{"formula": "Hf₂ZrS₆", "sg": "R3̄", "case": "sheet, 2 layers thick", "xc": "PBE", "valence band maximum below the vacuum level [eV]": 6.34}